{"formula": "LaY3As4 (lanthanum yttrium arsenide)", "sg": "Cmmm", "case": "neutral V_As (next to 2 La and 4 Y), 48-atom simulation cell", "xc": "HSE06", "density of states within about 0.4 eV of the Fermi energy [states/eV per atom]": 0.141}
{"formula": "intermetallic In2Au2Sn3", "sg": "I4mm", "case": "Ag_In (12-fold site), 1/10 substitution", "xc": "PBEsol", "density of states within about 0.4 eV of the Fermi energy [states/eV per atom]": 0.394}